First-principles data

formula; case; theory; remark; activation energy from the adsorbed state [eV]
clean Si(001)-2×1, with one Ga atom in the nearest like top site that isn't bonded to the site; reaction PH3(g) → PH2* + H* (dissociative adsorption) at the two atoms of one dimer (bare Si and bare Si), 2.36 nm² cell; r2SCAN+rVV10; "this method missed its lab check on barriers; the adsorbed state is at another site"; 0.80